{"compound": "underdense amorphous InGaZnO4 of density 5.53 g/cm³", "system": "Zn atom (bonded to 4 O; 2.72 Å from the defect) at an O vacancy holding two H (charge +2; as one H on metal and a hydroxyl; the missing O was bonded to 1 In, 1 Ga and 1 Zn; nearest metals Zn at 1.9 Å, In at 2.1 Å, Ga at 2.7 Å, Zn at 3.4 Å and Zn at 3.4 Å)", "method": "DFT (r2SCAN)", "remark": "not checked against measurements; a learned potential made the glass; without the cell's charged background, about 0.2 eV higher per unit of positive charge; with the core hole its sign may differ", "initial-state Zn 1s binding-energy shift (relative to its element's mean in the defect-free film) [eV]": 0.10, "initial-state Zn 1s binding-energy shift (relative to the same atom without the defect) [eV]": 0.44}